Simulation summary

| compound | space group | method | remark | bulk modulus [GPa] |
|---|---|---|---|---|
| barium zirconium titanium oxide (Ba$_4$Zr$_3$TiO$_{12}$) | I4mm | r²SCAN | - | 154 |
| bismuth nickel manganese oxide (Bi$_2$NiMnO$_6$) | P2$_1$/c | r2SCAN+U | - | 134 |
| Ge3As2Te6 | R-3m | r2SCAN+rVV10 | - | 39 |
| filled skutterudite NdOs$_4$Sb$_{12}$ | - | r²SCAN | - | 110 |
| strontium bismuth oxide (Sr$_4$Bi$_6$O$_{19}$) | I23 | r²SCAN | - | 54 |
| Na$_4$Fe$_2$(PO$_4$)$_3$ | R$\bar{3}$c | r2SCAN+U | In frozen waves, with the same functional and other k-points, the mode nearest to the one at 229i cm⁻¹ lies at 185i, so that frequency is doubtful; In frozen waves, with the same functional and other k-points, the mode nearest to the one at 41 cm⁻¹ lies at 70, so that frequency is doubtful; In frozen waves, with the same functional and other k-points, the mode nearest to the one at 1155 cm⁻¹ lies at 1067, so that frequency is doubtful | 97 |
| tetragonal SrHfO$_3$ | - | r²SCAN | - | 163 |
| barium zirconium titanium oxide (Ba$_8$ZrTi$_7$O$_{24}$) | I4mm | r²SCAN | - | 122 |
| CaZnO2 | Pnma | r²SCAN | - | 106 |
| Y$_5$NiPb$_3$ intermetallic | P6$_3$/mcm | r²SCAN | - | 62 |
| GdGa6 | P4/nbm | r²SCAN | - | 67 |
| tysonite-type BiF$_3$ | - | r²SCAN | - | 123 |
| Sb$_2$SeS$_2$ | Pnma | r2SCAN+rVV10 | - | 20 |
| V$_2$O(PO$_4$) | I4$_1$/amd | r2SCAN+U | In frozen waves, with the same functional and other k-points, the mode nearest to the one at 139i cm⁻¹ lies at 50i, so that frequency is doubtful; In frozen waves, with the same functional and other k-points, the mode nearest to the one at 231 cm⁻¹ lies at 216, so that frequency is doubtful | 173 |
| strontium zinc niobium oxide (Sr$_3$ZnNb$_2$O$_9$) | P$\bar{3}$m1 | r²SCAN | - | 157 |
| K$_3$NbO(HF$_2$)F$_5$ | C2/c | r²SCAN | - | 26 |
| Ta$_3$SiN$_4$ | Pm$\bar{3}$m | r²SCAN | - | 291 |
| TmCuSn | P63/mmc | r²SCAN | - | 80 |
| calcium oxide (CaO$_2$) | I4/mmm | r²SCAN | - | 73 |
| Ti$_6$Rh$_7$Al$_{16}$ intermetallic | Fm$\bar{3}$m | r²SCAN | In frozen waves, with the same functional and other k-points, the mode nearest to the one at 67i cm⁻¹ lies at 49i, so that frequency is doubtful | 153 |
| barium copper arsenide (BaCu$_6$As$_2$) | P4/mmm | r²SCAN | - | 76 |
| Ge5As2Te8 | P-3m1 | r2SCAN+rVV10 | - | 42 |
| VWO4 | I41md | r2SCAN+U | In frozen waves, with the same functional and other k-points, the mode nearest to the one at 103i cm⁻¹ lies at 85i, so that frequency is doubtful | 232 |